{"formula": "amorphous SiO₂ with 4.1 OH groups/nm²", "case": "surface O atom (bonded to Si, and to B of the adsorbate; 0.8 Å below the adsorbate-free surface's top heavy atom; one of 2 alike) beside the adsorbed product of the step O-H* + O-BCl2* → (O)2BCl* + HCl (earlier: BCl3 binds at O-H and loses Cl as HCl), coverage = 0.69/nm2", "xc": "r²SCAN ΔSCF on r²SCAN+rVV10 geometries", "remark": "its lab check passed, but had no case like this; one small patch, and a learned potential made the glass; the surface is metastable, as it has a lower form; the product may have lower forms", "core-level O 1s binding energy (from the vacuum level of the adsorbate-free surface, calibrated to one measured line) [eV]": 538.44, "core-level O 1s binding-energy shift (relative to the substrate's own line) [eV]": 0.23, "initial-state part of the O 1s shift (relative to the substrate's own line) [eV]": -0.03, "final-state (screening) part of the O 1s shift (relative to the substrate's own line) [eV]": 0.26}
{"formula": "hydroxylated monoclinic HfO2(-111), with 2.3 terminal OH and 2.3 bridging OH per nm²", "case": "O atom (in C6H18HfN3O3; bonded to 2 O) of the adsorbed product of the step O-Hf(NMe2)3* + O3 → O-Hf(NMe2)2(NMeCH2-OOOH)* (earlier: Hf(NMe2)4 binds at O-H and loses NMe2 as HNMe2), coverage 0.76 per nm²", "xc": "PBEsol ΔSCF on r²SCAN+rVV10 geometries", "remark": "its lab check passed, but had no case like this; the product may have lower forms; less sure, as electrons probably drifted into a level that the hole pulls down", "core-level O 1s binding energy (from the vacuum level of the adsorbate-free surface, calibrated to one measured line) [eV]": 539.34, "core-level O 1s binding-energy shift (relative to the substrate's own line) [eV]": 3.99}